DFT results

| Formula | Symmetry | Functional | Atomic volume [A^3/atom] |
|---|---|---|---|
| SiSn | No. 40 | SevenNet-0 (machine-learned potential) | 28 |